Formula  Theory  Remark  Schottky barrier to the conduction band [eV]  Schottky barrier to the valence band [eV]
P-6m2 WC(10-10) on P41212 TeO2(100), fit 3  r2SCAN+rVV10 with HSE06 band edges  this method failed a lab check: a barrier's change between two metals on one substrate  2.87  1.26
Hf–AlGaAs2(110) interface  r2SCAN with HSE06 band edges  this method failed a lab check: a barrier's change between two contacts on one III–V crystal; this method failed a lab check: a barrier's change between two nitrides or other such compounds on Si or Ge  0.687  1.05
Mo(111)–ML ZrS2 interface  r2SCAN+rVV10 with HSE06 band edges  the sheet didn't stay whole; this method failed a lab check: a barrier's change between two contacts, against spectra  0.535  1.45
monolayer WSi2N4 on ZrTe2  r2SCAN+rVV10 with HSE06 band edges  this method failed a lab check: a barrier's change between two contacts, against spectra  1.99  0.707
fcc Al(111)/chalcopyrite AgAlTe2(110) contact  r2SCAN+rVV10 with HSE06 band edges  this method failed a lab check: a barrier's change between two metals on one substrate  1.03  0.930
cubic TaC(100)/trigonal BaMg2As2(10-11) contact  r2SCAN+rVV10 with HSE06 band edges  this method failed a lab check: a barrier's change between two metals on one substrate  0.684  0.889
hexagonal WC(10-10)/rock-salt KH(100) contact  r2SCAN+rVV10 with HSE06 band edges  this method failed a lab check: a barrier's change between two metals on one substrate  3.94  0.567
Fm-3m DyH2(111) on Fd-3m Si(110)  r2SCAN+rVV10 with HSE06 band edges  this method failed a lab check: a barrier's change between two metals on one substrate; 4f levels left out  0.841  0.275
Pnma Cr3C2(001) on F-43m GaP(110), fit 2  r2SCAN+rVV10 with HSE06 band edges  this method failed a lab check: a barrier's change between two metals on one substrate  0.939  1.27
fcc Ag(100)/cubic Li3Sb(100) contact  r2SCAN+rVV10 with HSE06 band edges  this method failed a lab check: a barrier's change between two metals on one substrate  0.962  0.0665
fcc Au(111)/tetragonal BaCu2O2(100) contact  r2SCAN+rVV10 with HSE06 band edges  this method failed a lab check: a barrier's change between two metals on one substrate  1.77  0.812
A15 Cr3Si(100)/orthorhombic Si2CN4(100) contact  r2SCAN+rVV10 with HSE06 band edges  this method failed a lab check: a barrier's change between two metals on one substrate  2.99  2.78
hexagonal PdTe(10-10)/orthorhombic Ba2ZnSb2(010) contact  r2SCAN+rVV10 with HSE06 band edges  this method failed a lab check: a barrier's change between two metals on one substrate  0.390  0.225
anti-ThCr2Si2-type Gd2BiO2(001)/tetragonal BaSrTi2O6(110) [perovskite (100)] contact  r2SCAN+rVV10 with HSE06 band edges  this method failed a lab check: a barrier's change between two metals on one substrate; 4f levels left out  -0.0132  3.32
Cd on BeTe(110)  r2SCAN with HSE06 band edges  this method failed a lab check: a barrier's change between two contacts on one III–V crystal; this method failed a lab check: a barrier's change between two nitrides or other such compounds on Si or Ge  1.92  0.486
CsCl-type TmTl(110)/rhombohedral SnSb2Te4(0001) contact  r2SCAN+rVV10 with HSE06 band edges  this method failed a lab check: a barrier's change between two metals on one substrate; 4f levels left out  -0.197  0.415
Fm-3m LaMg3(111) on R-3c AlF3(0001)  r2SCAN+rVV10 with HSE06 band edges  this method failed a lab check: a barrier's change between two metals on one substrate  2.36  8.38
hexagonal TaS2(0001)/rhombohedral NaInSe2(10-14) contact  r2SCAN+rVV10 with HSE06 band edges  this method failed a lab check: a barrier's change between two metals on one substrate  1.59  0.187
cubic Sc3InN(110)/monoclinic Cu2GeSe3(010) contact  r2SCAN+rVV10 with HSE06 band edges  this method failed a lab check: a barrier's change between two metals on one substrate  0.227  0.256
cubic TiIr3(110)/zinc-blende AlSb(110) contact  r2SCAN+rVV10 with HSE06 band edges  this method failed a lab check: a barrier's change between two metals on one substrate  1.12  0.434
K on GaAs(110)  r2SCAN with HSE06 band edges  this method failed a lab check: a barrier's change between two contacts on one III–V crystal; this method failed a lab check: a barrier's change between two nitrides or other such compounds on Si or Ge  0.568  0.657
cubic AcH2(110)/tetragonal CuAlSe2(101) contact  r2SCAN+rVV10 with HSE06 band edges  this method failed a lab check: a barrier's change between two metals on one substrate  0.599  1.71
Fm-3m Al(110) on R-3m NaInSe2(10-14)  r2SCAN+rVV10 with HSE06 band edges  this method failed a lab check: a barrier's change between two metals on one substrate  0.187  1.59
Fm-3m NbN(100) on Pnma AlO2H(100)  r2SCAN+rVV10 with HSE06 band edges  this method failed a lab check: a barrier's change between two metals on one substrate  2.84  5.01
fcc Au(100)/tetragonal SrTiN2(001) contact  r2SCAN+rVV10 with HSE06 band edges  this method failed a lab check: a barrier's change between two metals on one substrate  0.996  0.921
Fm-3m Ag(100) on I-4 ZnAl2Te4(100), fit 2  r2SCAN+rVV10 with HSE06 band edges  this method failed a lab check: a barrier's change between two metals on one substrate  1.39  0.802
fcc Ag(100)/ilmenite-type CaSnO3(01-12) contact, fit 2  r2SCAN+rVV10 with HSE06 band edges  this method failed a lab check: a barrier's change between two metals on one substrate  1.47  3.34
fcc Pt(111)/trigonal Pr2O2S(0001) contact, fit 4  r2SCAN+rVV10 with HSE06 band edges  this method failed a lab check: a barrier's change between two metals on one substrate; 4f levels left out  2.25  1.63
rhombohedral HgIn(01-12)/rhombohedral MgCO3(10-14) contact  r2SCAN+rVV10 with HSE06 band edges  this method failed a lab check: a barrier's change between two metals on one substrate  2.30  4.85
cubic NiAl(110)/cubic Ge(110) contact  r2SCAN+rVV10 with HSE06 band edges  this method failed a lab check: a barrier's change between two metals on one substrate  0.485  0.186
orthorhombic CrB(111)/fluorite CaF2(110) contact  r2SCAN+rVV10 with HSE06 band edges  this method failed a lab check: a barrier's change between two metals on one substrate  4.18  5.31
fcc Cu(100)/PbFCl-type LaSF(101) contact, fit 3  r2SCAN+rVV10 with HSE06 band edges  this method failed a lab check: a barrier's change between two metals on one substrate  0.0210  2.33